crystal  space group  functional  remark  result
LuIn6GaN8  P3m1  PET-OMAD-S (machine-learned potential)  without LO-TO splitting  maximum zone-center phonon frequency (no LO-TO splitting) 625 cm-1
Zr6Mo2TiN3  C2/m, No. 12  WC  doubtful: it includes the strain energy of another functional's geometry  formation enthalpy -0.86 eV/atom